crystal; symmetry; theory; HSE06+SOC band gap indirectness (E_dir − Eg) [eV]
(H3O)2TiF6; P41212; HSE06 with spin-orbit coupling; 0.02
TlTeS; P21; HSE06 with spin-orbit coupling; 0.38